Calculated properties

The reaction Mo(PhEt)2 → C16H19Mo* + H* (by C-H scission; Mo(PhEt)2 = bis(ethylbenzene)molybdenum) at a full inhibitor layer of acetic acid (bound by AcOH → C2H3O* + O* + ½ H2; 3.9 per nm²), less one molecule per cell, on clean (110) facet of Mo (1.54 nm² cell) was studied in r²SCAN+rVV10 (remark: not checked against measurements; an unconfirmed saddle; the inhibitors move aside, over an unknown barrier), where its transition-state energy (relative to the separated reactants) equals -1.17 eV and its shift of the transition-state energy by the inhibitor (inhibited less uninhibited surface, each at its best site) equals 2.36 eV.
The reaction MoCl5 → MoCl5* (between the inhibitors) at a full inhibitor layer of ethanol (bound by EtOH → C2H5O* + ½ H2; 6.7 per nm²), less one molecule per cell, on clean (110) facet of W (1.48 nm² cell) was studied in rev-vdW-DF2//r²SCAN+rVV10 (remark: not checked against measurements; the inhibitors move aside, over an unknown barrier; the reference layer relaxed to a lower form; the top may be a constrained point on the way into the layer), where its transition-state energy (relative to the separated reactants) equals -0.92 eV.
The reaction O-H* + Hf(NEtMe)4 → O-Hf(NEtMe)3* + HNEtMe (Hf(NEtMe)4 = tetrakis(ethylmethylamido)hafnium) at a full inhibitor layer of butylphosphonic acid (bound by BuPO3H2 + OH* → PC4H10O3* + H2O; 3.3 per nm²), less one molecule per cell, on a-HfO2 slab with 6.7 surface OH per nm² (1.19 nm² cell) was studied in r²SCAN+rVV10 (remark: not checked against measurements; one patch of a glass that a learned potential made), where its transition-state energy (relative to the separated reactants) equals -1.03 eV, its activation barrier (from the adsorbed state) equals 0.30 eV, its shift of the transition-state energy by the inhibitor (inhibited less uninhibited surface, each at its best site) equals 1.13 eV, its reaction energy (from the separated reactants to the adsorbed products) equals -1.18 eV and its reaction energy (from the separated reactants to the separated products) equals -1.57 eV.
The reaction [C5H9O2]* + Ru(tmm)(CO)3 → [C5H9O2]Ru(tmm)(CO)2* + CO (Ru(tmm)(CO)3 = tricarbonyl(trimethylenemethane)ruthenium) at a full inhibitor layer of pivalic acid (bound by tBuCOOH + NH2* → C5H9O2* + NH3; 3.4 per nm²), less one molecule per cell, on amorphous Si3N4, surface groups: 4.3 NH2/nm² + 4.3 NH/nm² (1.16 nm² cell) was studied in r²SCAN+rVV10 (remark: not checked against measurements; its edge-sharing tetrahedra may be unusually reactive; one patch of a glass that a learned potential made; the slab has a lower form), where its transition-state energy (relative to the separated reactants) equals 1.18 eV, its activation barrier (from the adsorbed state) equals 1.90 eV, its reaction energy (from the separated reactants to the adsorbed products) equals 0.91 eV and its reaction energy (from the separated reactants to the separated products) equals 0.92 eV.
The reaction [C2H5O]* + HfI4 → I* + [C2H5O]HfI3 at a full inhibitor layer of ethanol (bound by EtOH → C2H5O* + ½ H2; 5.7 per nm²) on clean (0001) facet of Ru (1.57 nm² cell) was studied in optB88-vdW//r²SCAN+rVV10 (remark: not checked against measurements; a lower path may exist; from a constrained structure, not a true saddle; the top may be a constrained point on the way into the layer), where its transition-state energy (relative to the separated reactants) equals 0.41 eV.
The reaction Ru(chd)(CO)3 → Ru(chd)(CO)2* + CO* (Ru(chd)(CO)3 = tricarbonyl(1,3-cyclohexadiene)ruthenium) on clean (111) facet of Cu (0.88 nm² cell) was studied in RPBE//r²SCAN+rVV10 (remark: r2SCAN+rVV10 missed its lab check on barriers), where its transition-state energy (relative to the separated reactants) equals 1.64 eV.
Within rev-vdW-DF2//r²SCAN+rVV10, the reaction Ru(dmbd)(CO)3 → Ru(dmbd)(CO)2* + CO (Ru(dmbd)(CO)3 = tricarbonyl(2,3-dimethylbutadiene)ruthenium) at a full inhibitor layer of trimethoxy(propyl)silane (bound by Si(nPr)(OMe)3 + H* → SiC5H13O2* + CH4O; 2.8 per nm²), less one molecule per cell, on amorphous SiO2 with 4.1 OH per nm² (1.45 nm² cell) (remark: not checked against measurements; from a constrained structure, not a true saddle; one patch of a glass that a learned potential made; the products lie above the transition state; the slab has a lower form) is found to have a transition-state energy (relative to the separated reactants) of 1.48 eV.
The reaction [C6H13S]* + Ru(EtCp)2 → EtCp* + [C6H13S]Ru(EtCp) (Ru(EtCp)2 = bis(ethylcyclopentadienyl)ruthenium) at a full inhibitor layer of hexanethiol (bound by HexSH → C6H13S* + ½ H2; 5.6 per nm²), less one molecule per cell, on clean TiN(100) surface (1.78 nm² cell) was studied in r²SCAN+rVV10 (remark: not checked against measurements; from a constrained structure, not a true saddle), where its transition-state energy (relative to the separated reactants) equals 5.38 eV and its activation barrier (from the adsorbed state) equals 6.09 eV.
The reaction O-H* + Mo(MeCp)(CO)2(NO) → O-Mo(CO)2(NO)* + MeCpH (Mo(MeCp)(CO)2(NO) = dicarbonyl(methylcyclopentadienyl)(nitrosyl)molybdenum) at a full inhibitor layer of (dimethylamino)trimethylsilane (bound by SiMe3(NMe2) + H* → SiC3H9* + C2H7N; 2.7 per nm²) on a-Al2O3 slab with 7.2 surface OH per nm² (1.11 nm² cell) was studied in r²SCAN+rVV10 (remark: not checked against measurements; from a constrained structure, not a true saddle; one patch of a glass that a learned potential made; the slab has a lower form), where its transition-state energy (relative to the separated reactants) equals 1.77 eV, its activation barrier (from the adsorbed state) equals 2.53 eV and its shift of the transition-state energy by the inhibitor (inhibited less uninhibited surface, each at its best site) equals 1.59 eV.